First-principles data

AlPTe3Se (P1, no. 1) | SevenNet-l3i5 (machine-learned potential) | lowest q = 0 optical phonon frequency ν_opt (minus sign if imaginary) 31.63 1/cm